Calculated properties

Compound; Space group; Case; Method; Average outward breathing displacement of the defect's nearest neighbours [angstrom]; Largest atomic shift in the host crystal [angstrom]
ordered Zr0.5Ti0.5Ge2O6; C2, no. 5; neutral vacancy on the O sublattice (site 3 of 6), cell size N_atoms = 36; HSE06; -0.044; 0.374